Simulation summary

4Hb-TaS2 in P63/mmc, Li substituting for Ta (site 2 of 2), 1 in 12 | rVV10 | average DOS within approximately ±0.4 eV of the Fermi level 0.492 states/eV per atom
triclinic VP2O7 in #1, N_O (site 2 of 4), 1 of 28 replaced | r2SCAN+rVV10 | cell spin magnetic moment 3 Bohr magnetons | maximum spin magnetic moment on a single atom 0.784 Bohr magnetons
PdCuAl2 in Fm-3m, (110) surface, 10.6 Å film | MACE-MPA-0 (machine-learned potential) | surface energy per unit area 1.02 J/m²
NbGe, (001) film, about 10 Å thick, with Mn for the outermost Nb | hybrid DFT (HSE06) (remark: doubtful: the result may owe much to the strain of another method's geometry) | electron work function 4.21 eV
orthorhombic ordered MgTe0.5S0.5 in #65 | SOGGA | E_f -0.99 eV/atom
LuScS2Br2, I substituting for Br (next to 2 Lu) in a sheet, 1 in 12 | hybrid DFT (HSE06) | energy of substitution 0.61 eV
trigonal Ti2HfCN2 in #164 | DFT (PBEsol) | average DOS within approximately ±0.4 eV of the Fermi level 0.327 states/eV per atom
orthorhombic TiAlO3 in #62 | DFT (r2SCAN) | mass density 4.558 g/cm3 | mean nearest-neighbour (NN) spacing 1.913 Å | length of lattice vector a 5.194 Å | b 7.101 Å | lattice constant c 4.854 Å | mean interatomic distance between aluminum and its 6 nearest neighbouring atoms 1.892 Å
orthorhombic Mg2InSbN4 in #31 | hybrid DFT (HSE06) | theoretical width of the largest electronic gap close to EF 2.263 eV | theoretical ε(lowest unoccupied) − ε(highest occupied) 2.263 eV
hexagonal Ag3Zn3Al(0001) surface in #176, film 11.1 angstroms in thickness | hybrid DFT (HSE06) (remark: doubtful) | average DOS within approximately ±0.2 eV of the Fermi level 0.202 states/eV per atom
hexagonal ordered W0.5Mo0.5Se2 in #187, neutral F_i, 24-atom host supercell, chemical potentials taken from the elemental phases | r2SCAN+rVV10 | E_f -0.05 eV
PdAu4Ag3, (100)-oriented film, thickness ≈ 10 Å, indexed as {110} in the underlying tetragonal cell, Li substituted for the outermost Ag | DFT (r2SCAN) | theoretical band gap 0.00 eV
Hf5Mo5Ge6 in P321, Bi substituting for Ge (next to 2 Ge, 5 Hf and 4 Mo), 1 in 12 | DFT (PBEsol) (remark: doubtful: the average over energy may be far from the value at the Fermi level itself, and can even change the other way) | average DOS within approximately ±0.4 eV of the Fermi level 0.676 states/eV per atom
orthorhombic Mn4Ga4Al3In in #44 | DFT (PBEsol) | mass density 6.011 g/cm3 | mean nearest-neighbour (NN) spacing 2.487 Å | length of lattice vector a 5.296 Å | b 8.417 Å | lattice constant c 8.607 Å | mean interatomic distance between aluminum and its 10 nearest neighbouring atoms 2.729 Å
tetragonal SrNbNO2 in #99, Ba_Sr, 1 of 8 replaced | optB88-vdW (remark: doubtful: it includes the strain energy of another functional's geometry) | energy of substitution 0.05 eV
anatase (titanium(IV) oxide), Pt_Ti, 1 of 10 replaced | vdW-DF3-opt2 | energy of substitution 8.99 eV
rhombohedral ZrV3C4 in #166 | DFT (PBEsol) | volume 9.7 Å3/atom
U2AsN2 in P-3m1, (11-20) surface, 5.7 Å film | optB86b-vdW+SOC | electron work function 3.30 eV
Zn2SnAs3 in Cc, neutral Zn vacancy (site 1 of 2), 36-atom cell, from the pure elements | r2SCAN+rVV10 (remark: doubtful: it includes the strain energy of another functional's geometry) | E_f 0.80 eV
hexagonal YIr3AlB in #194 | BEEF-vdW | theoretical band gap 0.00 eV
orthorhombic Fe8Co7Ni in #69 | DFT (r2SCAN) | average DOS within approximately ±0.4 eV of the Fermi level 0.581 states/eV per atom | spin polarization near the Fermi level -54.49 % | maximum spin magnetic moment on a single atom 3.108 Bohr magnetons
AgCu3, (110) film, about 8 Å thick ({100} on the underlying cubic axes), with Pt for the outermost Ag | DFT (r2SCAN) (remark: doubtful) | average DOS within approximately ±0.2 eV of the Fermi level 0.269 states/eV per atom
triclinic MgZn2CoF8 in #2 | DFT (PBEsol) | net magnetic moment μ 0.25 μB/atom
orthorhombic MgHg2Te3 in #44, Ga_Mg, 1 of 5 replaced | DFT (r2SCAN) | length of lattice vector a 4.656 Å | b 13.81 Å | lattice constant c 6.519 Å | mean dopant–neighbour distance over the 4 closest atoms 2.685 Å | atomic volume change ΔΩ/Ω0 0.081 %
tetragonal Ba2Cu4SnSb3 in #115, neutral V_Ba, supercell of 30 atoms | DFT (r2SCAN) | avg. 1NN radial relaxation around the defect (+ outward, − inward) -0.050 Å | largest host-atom relaxation distance 0.159 Å
tetragonal Co2Pt3Cu(101) surface in #123, film 5.2 angstroms in thickness | PBEsol+SOC (remark: doubtful: it includes the strain energy of another functional's geometry) | surface energy per unit area 2.23 J/m²
tetragonal V2Ru3 in #139, neutral v_Ru (4-fold site), supercell of 25 atoms | DFT (LDA) | average DOS within approximately ±0.4 eV of the Fermi level 0.948 states/eV per atom
tetragonal WIr2Al(110) surface in #123, film 10.0 angstroms in thickness | HSE12s+SOC | theoretical band gap 0.00 eV
monoclinic Tl2Cu2ZrS4 in #12 | DFT (r2SCAN) | volume 21.2 Å3/atom
CaPbO3 in Pnma, (100) surface, 11.8 Å film | hybrid DFT (HSE06) | mean nearest-neighbour (NN) spacing 2.143 Å | film thickness measured between the outermost atomic centers 10.65 Å | smallest interatomic separation 2.021 Å
rhombohedral Cr2Ti3Hf2N7 in #160 | PBEsol+DMFT | highest long-lived on-site d-electron moment in the paramagnetic (PM) phase 2.019 Bohr magnetons | largest unscreened (instantaneous) d-shell local moment 2.513 Bohr magnetons
monoclinic MgZnSSe in #6 | revM06 | theoretical width of the largest electronic gap close to EF 4.648 eV | theoretical ε(lowest unoccupied) − ε(highest occupied) 4.648 eV